RuCl2(CO)3 adsorbed on Ru(0001) precovered with 7.9 CO per nm², 1.02 nm² cell / rev-vdW-DF2 / nearest-neighbor distance from adsorbate Ru to surface Ru: 2.87 Å / smallest bond length between C of the adsorbate and Ru of the surface: 2.13 Å / smallest bond length between O of the adsorbate and Ru of the surface: 2.15 Å / smallest bond length between Cl of the adsorbate and Ru of the surface: 2.41 Å / longest intra-adsorbate Ru-C bond length: 1.95 Å / longest intra-adsorbate C-O bond length: 1.25 Å